Calculated properties

We ran LAK on r²SCAN geometries on an O atom (bonded to 1 In, 2 Ga and 1 Zn; 3.92 Å from the defect) at an O vacancy holding one H (charge +1; as H on metal; the missing O was bonded to 2 In and 1 Zn; nearest metals In at 2.1 Å, In at 2.1 Å, Zn at 2.7 Å, Zn at 3.6 Å and Zn at 3.6 Å) in low-density a-InGaZnO$_4$ (ρ = 5.53 g/cm³) (remark: such values missed their lab check; a learned potential made the glass) and found that its C_Q(¹⁷O) is 3.80 MHz.